First-principles data

| Compound | System | Theory | Remark | Result |
|---|---|---|---|---|
| 4H-silicon carbide | Auᵢ center, most stable configuration of each charge state | DFT-r2SCAN | not checked against measurements | charge-state transition level (+/−) referenced to the VBM 1.81 eV; pressure derivative of the (+1/-1) level position above the valence-band maximum 10 meV/GPa; pressure coefficient of the energy separation from the (+1/-1) level up to the CBM -8 meV/GPa |
| surface vacancy V_Zr on L1_2-structured Zr₃Al(110) with both Al and Zr in the top layer | unreconstructed, termination with the lowest surface energy | RPBE | not checked against measurements; its lowest form is Al vacancy plus Al on Zr's site; this ideal face wouldn't be stable in equilibrium | effective formation energy E_f,eff at T = 300 °C, referenced to the stoichiometric bulk 0.26 eV |